Calculated properties

compound & symmetry & system & theory & result \\
\hline
C11b Ti2Pd & - & silver substitutional on palladium, sublattice concentration 1/9 & DFT-PBEsol & electronic density of states near the Fermi level (within about 0.4 eV) 0.784 states/eV per atom \\
cubic intermetallic ScNi4Au & #216 & neutral nickel-on-gold antisite, 24-atom host supercell, chemical potentials taken from the elemental phases & DFT-r2SCAN & formation energy E_f 0.82 eV \\